First-principles data

Fe2Ca2O5 (P-3m1, no. 164) by r2SCAN+U => largest atom-resolved magnetic moment 3.70 μB, spontaneous magnetization 0.00 T, E(lowest non-FM order) − E(FM) -118 meV per magnetic atom; vs experiment: Fe2Ca2O5 (Pnma): ordered moment = 4.5 μB (for Fe, 4.2 K)
CdNiGe2O6 (C2/c) by r2SCAN meta-GGA => largest atom-resolved magnetic moment 1.67 μB, spontaneous magnetization 0.00 T, E(lowest non-FM order) − E(FM) -4 meV per magnetic atom
Cr2InNa2S6 (C2/m, no. 12) by r2SCAN meta-GGA (remark: the magnetic order is undecided) => largest atom-resolved magnetic moment 2.67 μB, spontaneous magnetization 0.26 T, magnitude of the spin polarization at the Fermi level 97 %, E(lowest non-FM order) − E(FM) 4 meV per magnetic atom
Co5Ni2Sn6Sb (P6/mmm) by r2SCAN meta-GGA (remark: the magnetic order is undecided) => largest atom-resolved magnetic moment 1.09 μB, spontaneous magnetization 0.00 T, magnitude of the spin polarization at the Fermi level 2 %, E(lowest non-FM order) − E(FM) -28 meV per magnetic atom
TiNi4Ge3O12 (R-3, no. 148) by r2SCAN meta-GGA => largest atom-resolved magnetic moment 1.64 μB, spontaneous magnetization 0.00 T, E(lowest non-FM order) − E(FM) -4 meV per magnetic atom
MnHgGe2Te2O12 (P-3, no. 147) by r2SCAN+U => largest atom-resolved magnetic moment 4.35 μB, spontaneous magnetization 0.00 T, E(lowest non-FM order) − E(FM) -1 meV per magnetic atom
VCoZnO4 (Imma, no. 74) by r2SCAN+U => largest atom-resolved magnetic moment 2.58 μB, spontaneous magnetization 0.00 T, E(lowest non-FM order) − E(FM) -2 meV per magnetic atom
CrNbO4 (P-421m) by r2SCAN meta-GGA => largest atom-resolved magnetic moment 2.40 μB, spontaneous magnetization 0.00 T, E(lowest non-FM order) − E(FM) -2 meV per magnetic atom
V4SrO8 (C2/m, no. 12) by r2SCAN+U (remark: the magnetic order is undecided) => largest atom-resolved magnetic moment 1.43 μB, spontaneous magnetization 0.39 T, E(lowest non-FM order) − E(FM) 0.0 meV per magnetic atom
YLu2C (P6_3mc, no. 186) by r2SCAN+D4 (remark: the magnetic order is undecided) => largest atom-resolved magnetic moment 0.36 μB, spontaneous magnetization 0.07 T, magnitude of the spin polarization at the Fermi level 13 %, E(lowest non-FM order) − E(FM) 1 meV per magnetic atom
Al2NiBe2GeO8 (P2_1/m, no. 11) by r2SCAN+U => largest atom-resolved magnetic moment 1.70 μB, spontaneous magnetization 0.00 T, E(lowest non-FM order) − E(FM) -3 meV per magnetic atom
Ni7Co12Li2 (P-3m1, no. 164) by r2SCAN meta-GGA (remark: the magnetic order is undecided) => largest atom-resolved magnetic moment 1.93 μB, spontaneous magnetization 1.32 T, magnitude of the spin polarization at the Fermi level 53 %, E(lowest non-FM order) − E(FM) 0.0 meV per magnetic atom